Compound	Space group	Method	Result
GdGa2	P6/mmm, hexagonal	r2SCAN	optical dielectric constant (real part, 633 nm) -0.07; imaginary relative permittivity (2nk) at 633 nm 14
Na3Co(CO3)2Cl	Fd-3	HSE06	size of the largest magnetic moment inside any cobalt atomic sphere 2.66 μ_B
InGa2NpCl6	R3	r2SCAN+rVV10	energy above hull (E_hull) 168 meV atom⁻¹; cohesive energy per atom 3.59 eV/atom; mass density 4.04 g/cm3; ΔHf (incl. SOC) -1.413 eV/atom
Mg2Ag3Ge	P63/mmc	r2SCAN	mean Bader effective charge QB of Mg 1.54 e; mean Bader effective charge QB of Ag -0.80 e; mean Bader effective charge QB of Ge -0.68 e
H5BNCl	Cmc21, orthorhombic	HSE06	calculated lowest direct bandgap 7.38 eV; calculated E_gap with SO coupling 7.20 eV
CuPt-ordered InGaAs2	R3m	r2SCAN+rVV10	occupation n_4s per As atom 1.5; mean energy of the filled arsenic 4s states measured from the valence band edge -10.92 eV; occupation n_4p per As atom 3.7; mean energy of the filled arsenic 4p states measured from the valence band edge -2.91 eV
YIrSn2	Cmcm, orthorhombic	r2SCAN	K0 106 GPa
Y5Bi2Sb2	Cmce, orthorhombic	r2SCAN+rVV10	bismuth electric field gradient (Vzz) -13.9 ×10²¹ V/m²; ηQ(Bi) 0.80; magnitude of e²qQ/h at the Bi site 142 MHz; highest-frequency Bi NQR line 22.3 MHz; antimony electric field gradient (Vzz) 3.53 ×10²¹ V/m²; ηQ(Sb) 0.42